DFT results

Crystal, Functional, Nearest Mo neighbor distance at the minimum-energy binding site [Å], "Vertical adatom height in the most favourable adsorption site, referenced to the clean surface's outermost atom [Å]", Bader charge in the most favourable adsorption site [e], Absolute Hirshfeld spin moment of the adatom at its most stable site [μ_B]
S adatom on Mo(110), r2SCAN+rVV10, 2.39, 1.71, -0.91, 0.00